compound & space group & case & functional & remark & ¹⁴N quadrupole coupling constant e²qQ/h [MHz] & EFG asymmetry (V$_{xx}$ − V$_{yy}$)/V$_{zz}$ \\
\hline
wurtzite AlN & P63mc & Zn on Al's site next to interstitial H, charge -1, spin 1/2, about Cs symmetry, nucleus: N with 3 Al at 1.84 to 1.88 Å, 1 Zn at 2.04 Å and 1 H at 2.07 Å, 2.07 Å from the atom with the most spin, mean of 2 alike & HSE06 & this charge is never the stable one; the sign means little, as η is near 1 & 0.41 & 0.95 \\